Q: What does r²SCAN give for orthorhombic HfTaTi2Si4 in Pmm2, orthorhombic?
A: The ΔHf is -0.4 eV per atom.

Task: estimate the DFT-LDA result for tetragonal Ag4HfSe2S2 in P-421m, tetragonal.
Answer: ΔHf -0.5 eV per atom

Task: estimate the DFT-LDA result for monoclinic In2BAlN4 in Pm, monoclinic (remark: doubtful: it includes the strain energy of another functional's geometry).
Answer: ΔHf -0.6 eV per atom

Q: What does GGA-PBE give for tetragonal Pd2NI in P42, tetragonal?
A: The ΔHf is 0.4 eV per atom.

Q: What does r²SCAN give for trigonal Ti3Ta5C4 in P3m1, trigonal?
A: The ΔHf is -0.7 eV per atom.

Q: What does RPBE give for trigonal SnSiC2 in P3m1, trigonal (P3m1 chemical order, 12% hetero-pairs) (remark: doubtful: it includes the strain energy of another functional's geometry)?
A: The ΔHf is 0.4 eV per atom.

Q: What does PBE+D3 give for monoclinic B6N5Sb in Cm, monoclinic?
A: The ΔHf is -0.7 eV per atom.

Q: What does SevenNet-l3i5 (machine-learned potential) give for orthorhombic Ga4P3As in Amm2, orthorhombic?
A: The ΔHf is -0.4 eV per atom.

Q: What does revPBE give for tetragonal YSc2AlN4 in I4/mmm, tetragonal?
A: The ΔHf is -1.4 eV per atom.

Task: estimate the r²SCAN result for Li2AgSn in Fm-3m.
Answer: ΔHf -0.3 eV per atom

Task: estimate the GGA-PBEsol result for cubic Hf3N4 in I-43d, cubic.
Answer: ΔHf -1.5 eV per atom

Q: What does DFT-LDA give for monoclinic MgZn6O7 in C2/m, monoclinic?
A: The ΔHf is -2.1 eV per atom.

Task: estimate the r²SCAN result for tetragonal OsPt2Ni in P4/mmm, tetragonal.
Answer: ΔHf 0.2 eV per atom

Task: estimate the MACE-MPA-0+D3(BJ) (machine-learned potential) result for tetragonal LiGaO2 in I41/amd, tetragonal.
Answer: ΔHf -2.2 eV per atom

Q: What does MACE-MPA-0 (machine-learned potential) give for orthorhombic HfTiSi2 in Cmmm, orthorhombic?
A: The ΔHf is -0.5 eV per atom.

Q: What does GGA-PBE give for tetragonal Ba2TiZrO6 in P4/mmm, tetragonal (remark: doubtful: it includes the strain energy of another functional's geometry)?
A: The ΔHf is -3.2 eV per atom.